Computed values

At the DFT-PBEsol level, thortveitite-type cobalt(II) pyroarsenate (at 5 GPa) shows a largest local spin magnetic moment μ_spin of 2.513 μ_B.

At the optPBE-vdW level, Sr2Cu3AgTe4 (space group No. 21) shows a mean atomic volume of 26.0 Å³ per atom.

At the DFT-PBEsol level, In2SnTe (space group No. 122) shows a mean atomic volume of 35.9 Å³ per atom.

At the mTASK level, Rb2AcBiS4 (space group No. 10) shows a hole effective mass (harmonic mean over directions) of 0.961 m₀.

At the PET-OMAD-S (machine-learned potential) level, Pb2Cd2S3Se (space group No. 166) shows a G_Hill of 26.50 GPa, an E_VRH of 69.69 GPa, a C11 of 93.66 GPa, a C12 of 43.49 GPa, a C13 of 49.88 GPa and a C33 of 91.20 GPa.

According to DFT-PBEsol, Ge4SSeTe2 (space group No. 160) has a mean atomic volume of 26.8 Å³ per atom.

At the hybrid DFT (HSE06) level, SbAlF6 (space group No. 148) shows a ΔE_f of -2.96 eV per atom.

According to WC, Sc2InGaN4 (space group No. 38) has a theoretical band gap E_g of 1.43 eV.

At the SOGGA11 level, Sc6AsPS4 (space group No. 12) shows an electronic DOS in a window of about ±0.4 eV centered on the Fermi energy of 0.443 states/eV per atom.

According to MACE-MPA-0 (machine-learned potential), Sc2Zr2Cd (space group I4/mmm) (remark: without LO-TO splitting) has a highest Γ-point phonon frequency of 169 1/cm.

At the HSEsol level, WPd2 (space group No. 71) shows a mean atomic volume of 14.4 Å³ per atom.

At the HSE06+D3(BJ) level, ScSbSe3 (space group No. 11) shows a ΔE_f of -1.12 eV per atom.

According to DFT-PBEsol, V6Sn2O (space group No. 225) (remark: doubtful: the cell is unstable against strain in DFT) has a C11 of -26.57 GPa, a C12 of 296.2 GPa and a C44 of 46.00 GPa.

At the M06 level, MgSe (magnesium selenide) (space group No. 136) (+0.8% biaxial strain in the (100) plane) shows a theoretical direct gap E_g,dir of 4.381 eV. Experimentally, unstrained MgSe (zinc blende, F-43m) has a band gap of 4.05 eV (300 K).

At the DFT (r2SCAN) level, Zn3V2O8 (trizinc divanadate) (space group No. 2) (at 15 GPa) shows a lowest q = 0 optical phonon frequency ν_opt (minus sign if imaginary) of -37.05 1/cm.

According to mBEEF, Sn2GeSiO8 (space group No. 44) has a m_e* of 0.26 m₀.

According to evGW0@r2SCAN, Na2ScO6Cl (space group No. 148) has a theoretical direct gap E_g,dir of 4.215 eV.

According to hybrid DFT (HSE06), Cu2CdSiSTe3 (space group No. 8) has a mean atomic volume of 25.8 Å³ per atom.

According to r2SCAN+D3(BJ)-ATM, ZrTe2S (space group P21/m) has a ΔE_f of -1.02 eV per atom.

At the DFT (r2SCAN) level, Zn3Cd2In2S8 (space group F222) (-2.4% biaxial strain in the (001) plane) shows a theoretical band gap E_g of 1.73 eV.

At the DFT (r2SCAN) level, VRh3 (space group No. 194) shows a theoretical band gap E_g of 0.00 eV.

At the DFT-PBEsol level, CdGdPtGe2 (space group F222) shows a unit-cell edge length a of 5.900 Å, a lattice constant b of 5.920 Å, a c lattice constant of 10.97 Å, a mass density of 10.57 g cm⁻³, an average nearest-neighbor distance ⟨d_NN⟩ of 2.637 Å and an average distance from Pt to its 4 nearest neighbors of 2.596 Å.

According to DFT (r2SCAN), YAu4CuGa2 (space group No. 123) has a mass density of 12.61 g cm⁻³, an average nearest-neighbor distance ⟨d_NN⟩ of 2.791 Å, a unit-cell edge length a of 4.535 Å, a c lattice constant of 6.912 Å and a mean distance between the gold site and the 13 closest atoms of 2.977 Å.

According to DFT (r2SCAN), La2Au4Zn3Cd (space group No. 21) has a mass density of 10.61 g cm⁻³, an average nearest-neighbor distance ⟨d_NN⟩ of 2.761 Å, a unit-cell edge length a of 5.868 Å, a lattice constant b of 12.47 Å, a c lattice constant of 5.878 Å and an average distance from Zn to its 8 nearest neighbors of 2.802 Å.